crystal, system, theory, remark, segregation energy from a substitutional site in bulk W (negative if bound) (most stable site) [eV]
Ni segregant at the Σ3 (111)[1-10] STGB in bcc W, 0.70 nm² per solute atom, r²SCAN, this method missed its lab check, -2.06